Computed values

RPBE run on LaMg6Ge2 [P-3m1] (remark: −0.48 eV on another face) finished: H adsorption energy (RPBE) = -0.14 eV
RPBE run on Au4 Ce1 Zn2 (110) surface [I4/mmm] finished: H adsorption energy (RPBE) = 0.06 eV, OH adsorption energy using the revised PBE functional of Hammer, Hansen and Nørskov = -1.01 eV, energy of adsorption of H minus that of OH using the Hammer–Hansen–Nørskov revised PBE (RPBE) functional = 1.07 eV
RPBE run on Nb5 Sb4 (001) surface [I4/m], slab: large finished: H adsorption energy (RPBE) = -0.90 eV
RPBE run on Ge4 Na1 Pt4 (100) surface [I422] finished: H adsorption energy (RPBE) = 0.10 eV, CO adsorption energy using the revised PBE functional of Hammer, Hansen and Nørskov = -0.56 eV, energy of adsorption of H minus that of CO using the Hammer–Hansen–Nørskov revised PBE (RPBE) functional = 0.66 eV
RPBE run on Ni2 Te3 V1 (101̄) surface [P2₁/m] finished: H adsorption energy (RPBE) = 0.37 eV, N adsorption energy (RPBE) = 1.34 eV, ΔE_H* − ΔE_N* (RPBE) = -0.97 eV
RPBE run on Be1 Ge2 N4 Zn1 (010) surface [Pc] finished: H adsorption energy (RPBE) = -1.44 eV
RPBE run on Cd1 In1 Mg6 (0001) surface [P6̄m2] finished: H adsorption energy (RPBE) = -0.04 eV
RPBE run on FePd8 [I4/mmm], (301) surface finished: H adsorption energy (RPBE) = -0.44 eV, S adsorption energy (RPBE) = -1.233 eV, ΔE_H* − ΔE_S* (RPBE) = 0.79 eV